LDA gives hexagonal Ge2Sb2Te5 (with the lattice vectors of Ge2Bi2Te5) a calculated lowest direct band-gap energy E_dir of 0.521 eV. Experimentally, unstrained Ge2Sb2Te5 (hexagonal, P-3m1) has an optical gap of 0.5 eV.